Calculated properties

tetragonal silver tetraiodomercurate(II), biaxial ε_∥ = +2.4%, (001) plane
functional: GFN1-xTB (tight binding)
E_strained − E_unstrained: 2.887 meV per atom
average in-plane stress (tensile positive): 0.497 GPa